A Zn atom (bonded to 5 O; 3.45 Å from the defect) at interstitial H (charge -1; as a hydroxyl; nearest metals In at 2.4 Å, In at 2.5 Å, In at 2.6 Å, Zn at 2.6 Å and In at 2.9 Å) in amorphous InZnO_x (In/Zn = 2/1) was studied in LAK on r2SCAN geometries (remark: such values missed their lab check; a learned potential made the glass; the structure isn't a minimum in HSE06; it may ionize in a larger cell; metals trap two of the electrons, and in HSE06 such forms are almost never as stable as charge +1; includes a lasting rearrangement of the glass; the sign means little, as η is near 1), where its quadrupole coupling C_Q of ⁶⁷Zn equals -9.6 MHz. A Zn atom (bonded to 4 O; 2.53 Å from the defect) at interstitial H (charge -1; as a hydroxyl; nearest metals Zn at 2.5 Å, Zn at 2.5 Å, Ga at 2.6 Å, Ga at 2.6 Å and Ga at 2.9 Å) in amorphous 1:2:1 indium-gallium-zinc oxide was studied in LAK on r2SCAN geometries (remark: such values missed their lab check; a learned potential made the glass; metals trap two of the electrons, and in HSE06 such forms are almost never as stable as charge +1; includes a lasting rearrangement of the glass; the sign means little, as η is near 1), where its quadrupole coupling C_Q of ⁶⁷Zn equals 20.2 MHz. A Zn atom (bonded to 3 O; 3.47 Å from the defect) at interstitial H (charge -1; as H on metal; nearest metals Zn at 1.7 Å, Zn at 1.8 Å, Zn at 2.8 Å, Zn at 3.3 Å and Zn at 3.4 Å) in amorphous GaZnO_x (Ga/Zn = 1/5) was studied in LAK on r2SCAN geometries (remark: such values missed their lab check; a learned potential made the glass; usually not the lowest form at this charge), where its quadrupole coupling C_Q of ⁶⁷Zn equals 49.2 MHz. Within DFT (r2SCAN), a Zn atom (bonded to 4 O; to 5 O without the defect; 3.57 Å from the defect) at interstitial H (charge -1; as H on metal; nearest metals Zn at 1.7 Å, Zn at 1.8 Å, Zn at 2.2 Å, Zn at 2.7 Å and Zn at 2.7 Å) in amorphous In-Zn oxide (In:Zn = 1:5) (remark: such values missed their lab check; a learned potential made the glass; usually not the lowest form at this charge) is found to have a quadrupole coupling C_Q of ⁶⁷Zn of -15.1 MHz and a field-gradient asymmetry η of 0.50.